r²SCANh gives Ga₆Lu₇RbSi₂O₂₄ [No. 5] a theoretical minimum direct band gap of 4.67 eV, a mass per unit volume of 6.66 g/cm3 and an energy above the convex hull of competing phases of 88 meV per atom.
r²SCAN+D4 predicts that CdCN2 [R-3m] has an E_f of 0.0 eV atom⁻¹.